Calculated properties

Mg$_5$Y(101) surface in P4/mmm, 16.7 Å thin film
functional: HSE06
calculated band gap: 0.00 eV

Ti6NO2 in P-31m
functional: PBEsol+U
calculated band gap: 0.00 eV

RaTe, (110) film, thickness ≈ 13 Å, Ba substituted for the outermost Ra
functional: HSE03
calculated band gap: 1.79 eV

Ba$_6$BiK$_3$O$_3$Sb$_2$ in C2/m
functional: LDA
calculated band gap: 0.16 eV

AgAu$_2$CuSn$_2$(010) surface in Cmme, 6.6 Å thin film
functional: r²SCAN+D3(BJ)+SOC
calculated band gap: 0.00 eV

Cl$_4$Cs$_2$I$_2$Te in I4/mmm
functional: PBEsol
calculated band gap: 1.67 eV

InRh$_8$ in I4/mmm
functional: LDA
calculated band gap: 0.00 eV

Al$_4$CoIrNi$_2$ in I4mm
functional: BEEF-vdW
calculated band gap: 0.00 eV

CaMg$_2$Zn$_9$(100) surface in C2/m, 12.7 Å thin film
functional: HSE06
calculated band gap: 0.00 eV

Co$_3$FePd$_3$(100) surface in Imm2, 6.6 Å thin film
functional: LDA
calculated band gap: 0.00 eV

O$_4$ScTa in Pnc2
functional: HSE06
calculated band gap: 5.23 eV

Pd3Al in Pm-3m
functional: LDA
calculated band gap: 0.00 eV

Ag$_2$CaS$_2$(10$\bar{1}$1) surface in P$\bar{3}$m1, 9.5 Å thin film
functional: MS2
calculated band gap: 1.33 eV

Fe$_2$VW(110) surface in P4/mmm, 7.8 Å thin film
functional: PBEsol+DMFT
calculated band gap: 0.00 eV

AlMgNiRu(110) surface in F$\bar{4}$3m, 12.6 Å thin film
functional: HSE12
calculated band gap: 0.00 eV

La$_2$SbSe in R$\bar{3}$m
functional: PBEsol
calculated band gap: 0.00 eV

CaRuSn, (100) film, thickness t ≈ 9 Å (ordered-cell indices), Cd substitution at the outermost Ca sites
functional: HSE06
calculated band gap: 0.00 eV

N$_2$STi$_2$ in Cmc2$_1$
functional: PBEsol
calculated band gap: 1.33 eV

CoNi$_5$(101) surface in P4/mmm, 7.1 Å thin film
functional: HSE06
calculated band gap: 0.00 eV

β-OsP$_4$(001) surface, 18.7 Å thin film
functional: LDA
calculated band gap: 0.36 eV
experimental value: bulk OsP4 (h, triclinic, P-1): band gap 0.6 eV (powder, 450 to 500 K, thermal gap, twice the resistivity activation energy, resistivity vs temperature)

Ag$_3$Al$_3$Cu(110) surface in I4mm, 8.4 Å thin film
functional: HSE06
calculated band gap: 0.00 eV

Pb$_4$S$_4$Se$_3$Sr$_4$Te in R3m
functional: LC-ωPBE
calculated band gap: 6.46 eV

BaAlSiH in P3m1
functional: SCAN0
calculated band gap: 2.00 eV

half-Heusler GaLiSi
functional: HISS
calculated band gap: 0.77 eV